Calculated properties

Formula; Space group; System; Theory; Remark; Result; lab value
CsCu3O2; #164; -; r2SCAN+U; -; "lattice thermal conductivity along the a axis at 300 K from the Boltzmann transport equation with r2SCAN+U 1.66 W/(m·K); lattice thermal conductivity along the b axis at 300 K (BTE, r2SCAN+U) 1.66 W/(m·K); c-axis lattice thermal conductivity at 300 K from the Boltzmann transport equation with r2SCAN+U 0.50 W/(m·K); lattice thermal conductivity along the most conductive direction at 300 K (BTE, r2SCAN+U) 1.66 W/(m·K); Λ50 (r2SCAN+U phonon BTE, 300 K) 3.2 nm; orientation-averaged κph at 300 K with all elements monoisotopic (Boltzmann transport, r2SCAN with a Hubbard U correction) 1.29 W/(m·K)"; -
ZrMo2O8; #15; -; r²SCAN; -; "shear elastic modulus 46 GPa; modulus of elasticity 120 GPa"; -
Cr3Si-type V3As; -; -; isotropic Eliashberg theory in r2SCAN; -; Tc (iso. Eliashberg, r2SCAN) 0.6 K; superconducting temperature 0.2 K (A15 (Cr3Si type))
MgMnGe; P4/nmm; -; r2SCAN+DMFT at 600 K with a fixed double counting; -; "visible light transmittance of a 10 nm metal film (DMFT) 28 %; paramagnetic gap from the DMFT optics calculation 0.0 eV; optical spectral weight ratio SW_DMFT/SW_band (0.5 eV cutoff) 87 %; DMFT absorption coefficient at 5000 nm 16.9 per μm; DMFT reflectance at 5000 nm 74 %; solar-weighted absorptance of a smooth, flat surface from dynamical mean-field theory 49.5 %"; -
wolframite NiWO4; -; -; Meep, on r2SCAN+U with the gap of HSE06; -; "wire-grid polarizer extinction ratio at 365 nm 0.4 dB; transmittance of the wire-grid polariser at a wavelength of 365 nm 96 %"; -
wurtz-stannite Li2CdSnS4; -; -; Boltzmann equation in r2SCAN; -; "coherence fraction κC/(κP + κC) at 300 K from r2SCAN BTE calculations 2.00 %; ratio of largest to smallest principal lattice thermal conductivity at 300 K from the phonon Boltzmann equation at the r²SCAN level 2.35; worst-direction phonon thermal conductivity kph at 300 K (Boltzmann transport, r2SCAN) 3.32 W/(m·K); average phonon broadening relative to mode frequency at 300 K from the BTE with the r2SCAN functional 1.30 %; mean κ_lat at T = 300 K obtained by solving the phonon Boltzmann equation with r2SCAN force constants 5.61 W/(m·K)"; -
NaInNb(PO4)3; #148; -; r²SCAN; -; ΔEf -2.49 eV atom⁻¹; -
LiMg2InTe4; I-42m; -; PBEsol, with the gap widened to HSE06's; -; "high-frequency dielectric constant with the band gap corrected to the HSE06 value 5.7; ε_static (Eg widened to the HSE06 value) 8.2"; -
MgHgS2; #115; temperature: 300; HSE06; -; "phonon thermal conductivity in the direction of highest conductivity at 300 K from HSE06 Boltzmann transport calculations 4.11 W/(m·K); κL,avg (300 K, isotopically pure, BTE, HSE06) 3.54 W/(m·K); four-phonon scattering fraction for heat-carrying phonons at 300 K (BTE, HSE06) 27.0 %; Λ50 at 300 K (phonon BTE, HSE06) 13.7 nm; κL along a at 300 K (HSE06, BTE) 4.11 W/(m·K); b-axis lattice thermal conductivity at 300 K (HSE06, phonon BTE) 4.11 W/(m·K)"; -
Ca2Sn; #62; -; r²SCAN; -; max. principal κL (300 K, BTE, r2SCAN) 1.64 W/(m·K); -
SrZn2O3; #71; -; TASK; -; calculated offset of the lowest direct gap above the band gap from the TASK meta-GGA 0.71 eV; -
Ag2Ga2TeS3; C2; -; r²SCAN; -; incompressibility 59 GPa; -
Sc6Co2H; P21/c; -; r2SCAN, with a core hole; -; "site-averaged scandium 2p3/2 XPS binding energy calculated with a core hole 398.42 eV; largest Sc 2p3/2 core-level shift between any two sites 0.14 eV"; -
Zr3Ru; #121; (001) surface plane; r²SCAN; -; surface energy per unit area 1.74 J m⁻²; -
CuSnON; #26; (011) surface plane; r²SCAN; -; surface energy per unit area 0.70 J m⁻²; -
PbPr2S4; I-42d; -; Boltzmann equation in r2SCAN+rVV10; -; "coherence fraction κC/(κP + κC) at 300 K from r2SCAN BTE calculations 22.62 %; ratio of largest to smallest principal lattice thermal conductivity at 300 K from the phonon Boltzmann equation at the r²SCAN level 1.00; worst-direction phonon thermal conductivity kph at 300 K (Boltzmann transport, r2SCAN) 1.16 W/(m·K); average phonon broadening relative to mode frequency at 300 K from the BTE with the r2SCAN functional 3.85 %; isotropically averaged lattice contribution to the thermal conductivity at 300 K (vdW-corrected r2SCAN) 1.16 W/(m·K)"; -
spinel MgCr2O4; -; -; Boltzmann equation in r2SCAN+U; without scattering by spins; "κ_lat anisotropy ratio (max/min) at 300 K from BTE calculations using r2SCAN with a Hubbard U correction 1.00; κ_lat along the lowest-conductivity axis (T = 300 K, BTE, r²SCAN+U) 58.84 W/(m·K); isotropically averaged lattice contribution to the thermal conductivity at 300 K (DFT+U, r2SCAN functional) 58.8 W/(m·K)"; -
Lu3Mg2CrS8; #166; -; r²SCAN; -; "mean free path above which phonons carry half of the heat at 300 K (Boltzmann transport, r²SCAN) 163.0 nm; fractional four-phonon contribution to the inverse lifetime of heat-carrying phonons at 300 K from Boltzmann transport theory at the r2SCAN level 6.3 %; increase in κL from natural abundance to isotopically pure at 300 K in r2SCAN 0.45 %"; -
LaRhTeO6; #163; -; r2SCAN+rVV10; -; ΔEf -1.96 eV atom⁻¹; -
YGe3; #63; -; r2SCAN+rVV10, from the optical spectrum; -; plasma frequency of the Drude term 5.29 eV; -
YMoO3; Pnma; -; r2SCAN+U with the gap of HSE06, with independent particles; -; "film extinction coefficient at 193 nm 0.97; real part of the film's complex refractive index at 193 nm 2.79"; -
stannite-type CuZn2InSe4; -; -; strained cells' levels (r2SCAN, without spin-orbit coupling); -; conduction-band deformation potential 5.5 eV; -
Ga4GeSb2Te; I-4; -; HSE06; -; calculated E_gap 0.99 eV; -
Ni2Se3; #163; -; r²SCAN; -; average volume per atom 17.6 Å³ per atom; -
ZnAlAsS; #160; -; r²SCAN; -; calculated lowest direct bandgap 1.81 eV; -
Mg2Ga2Se5; #164; -; HSE06; -; calculated lowest direct bandgap 1.38 eV; -
NaBaB12; #225; -; r²SCAN; -; total magnetic moment per atom 0.00 μ_B/atom; -
Sr2InAl3; #8; -; G₀W₀@r2SCAN; -; "G0W0 electron lifetime at 2 eV 7.8 fs; electron inelastic mean free path λ at 2 eV in the G0W0 approximation 3.4 nm; electron inelastic mean free path λ at 5 eV in the G0W0 approximation 0.9 nm; G0W0 hole lifetime at 2 eV 7.4 fs; inelastic mean free path (IMFP) of 2 eV holes from G₀W₀ 3.5 nm"; -
CrUO4; #60; -; r2SCAN+U; -; ΔEf -3.05 eV atom⁻¹; -
Cd2MnSnO6; R3; -; r²SCAN; -; "calculated density 6.79 g/cm^3; decomposition energy (negative if stable) 31 meV/atom; cohesive energy 4.25 eV atom⁻¹"; -
Fe5Ni; #65; -; r²SCAN; -; "calculated density 8.05 g/cm^3; decomposition energy (negative if stable) 8 meV/atom; cohesive energy 4.71 eV atom⁻¹; electronic DOS g(EF) 0.52 per eV per atom"; -
Ba2V3O9; P21; -; Boltzmann equation in the hybrid HSE06; -; "proportion of lattice thermal conductivity due to interband phonon tunnelling at 300 K (Boltzmann transport, HSE06) 42.67 %; mean frequency-normalised phonon linewidth at 300 K from HSE06 Boltzmann transport 5.01 %"; -